First-principles data

orthorhombic RbNaMo3O10 (Pnma, No. 62); r²SCAN; computed VBM–CBM gap 3.20 eV